## Li4Be3(PO4)3Cl sodalite
r2SCAN meta-GGA results
mean phonon frequency (Li): 374 cm-1
mean phonon frequency (Be): 685 cm-1
mean phonon frequency (P): 661 cm-1
mean phonon frequency (O): 553 cm-1
mean phonon frequency (Cl): 135 cm-1

## orthorhombic CsTmSiS4 (No. 19)
r²SCAN+rVV10 results
mean phonon frequency (Cs): 56 cm-1
mean phonon frequency (Tm): 98 cm-1
mean phonon frequency (Si): 405 cm-1
mean phonon frequency (S): 248 cm-1

## triclinic Gd2Zn(SO4)2(TeO3)2 (No. 2)
r2SCAN meta-GGA results
mean phonon frequency (Gd): 130 cm-1
mean phonon frequency (Zn): 176 cm-1
mean phonon frequency (Te): 186 cm-1
mean phonon frequency (S): 684 cm-1
mean phonon frequency (O): 472 cm-1

## tetragonal Sr3AlO4F (No. 140)
r2SCAN meta-GGA results
mean phonon frequency (Sr): 142 cm-1
mean phonon frequency (Al): 488 cm-1
mean phonon frequency (O): 381 cm-1
mean phonon frequency (F): 253 cm-1

## MnIn2Zr2S6 (C2/m)
r2SCAN meta-GGA results
mean phonon frequency (Mn): 119 cm-1
mean phonon frequency (In): 46 cm-1
mean phonon frequency (Zr): 148 cm-1
mean phonon frequency (S): 219 cm-1

## AgBi2RhO6 (R3)
r2SCAN meta-GGA results
mean phonon frequency (Ag): 87 cm-1
mean phonon frequency (Bi): 113 cm-1
mean phonon frequency (Rh): 258 cm-1
mean phonon frequency (O): 368 cm-1

## monoclinic RbMoBr6 (No. 15)
r²SCAN+U+rVV10 results
mean phonon frequency: 109 cm-1
Debye temperature of the mean phonon frequency: 208 K
widest phonon gap: 24 cm-1
zero point energy: 20.2 meV/atom
isochoric specific heat at 298 K: 0.293 J/(g K)

## cubic Hf3GeO8 (No. 215)
r2SCAN meta-GGA results
mean phonon frequency (Hf): 162 cm-1
mean phonon frequency (Ge): 292 cm-1
mean phonon frequency (O): 488 cm-1

## half-Heusler MgCuSb (F-43m)
r2SCAN meta-GGA results
mean phonon frequency (Mg): 208 cm-1
mean phonon frequency (Cu): 144 cm-1
mean phonon frequency (Sb): 124 cm-1

## delafossite platinum cobaltate
r²SCAN+U results
mean phonon frequency: 430 cm-1
Debye temperature of the mean phonon frequency: 824 K
widest phonon gap: 72 cm-1
zero point energy: 79.9 meV/atom
isochoric specific heat at 298 K: 0.240 J/(g K)

## monoclinic CoZr2S4 (No. 8)
r2SCAN meta-GGA results
mean phonon frequency (Co): 176 cm-1
mean phonon frequency (Zr): 159 cm-1
mean phonon frequency (S): 272 cm-1

## AgFe2GaTe4 (I-42m)
r²SCAN+rVV10 results
mean phonon frequency (Ag): 86 cm-1
mean phonon frequency (Fe): 166 cm-1
mean phonon frequency (Ga): 161 cm-1
mean phonon frequency (Te): 110 cm-1

## BaCaGaF7 (P2/c)
r2SCAN meta-GGA results
mean phonon frequency (Ba): 95 cm-1
mean phonon frequency (Ca): 230 cm-1
mean phonon frequency (Ga): 263 cm-1
mean phonon frequency (F): 286 cm-1

## monoclinic Pt2SnS6 (No. 12)
r²SCAN+rVV10 results
mean phonon frequency (Pt): 156 cm-1
mean phonon frequency (Sn): 145 cm-1
mean phonon frequency (S): 286 cm-1

## orthorhombic MoCr2Si6 (No. 21)
r2SCAN meta-GGA results
mean phonon frequency (Mo): 251 cm-1
mean phonon frequency (Cr): 289 cm-1
mean phonon frequency (Si): 335 cm-1

## orthorhombic KNa2GaO3 (No. 62)
r2SCAN meta-GGA results
mean phonon frequency (K): 134 cm-1
mean phonon frequency (Na): 203 cm-1
mean phonon frequency (Ga): 252 cm-1
mean phonon frequency (O): 373 cm-1